DFT results

Compound & Symmetry & Case & Functional & Result \\
\hline
Ag$_{2}$ZnSiSTe$_{3}$ & Cm, #8 & - & PET-MAD-S 1.6 (machine-learned potential) & polycrystalline shear modulus in the Voigt-Reuss-Hill approximation 17.30 GPa; aggregate Young's modulus Y (VRH) 46.34 GPa; VRH Poisson's ratio 0.340; isotropic aggregate V$_{P}$ 3.600 km s⁻¹; S-wave velocity of the polycrystalline material 1.775 km s⁻¹; Debye temperature from elastic constants 196.8 K \\
Cs$_{2}$AgRhCl$_{6}$ & Fm$\bar{3}$m, #225 & lattice fixed to that of Rb$_{2}$AgRhCl$_{6}$ & hybrid DFT (HSE06) & effective mass of electrons 0.43 m_0 \\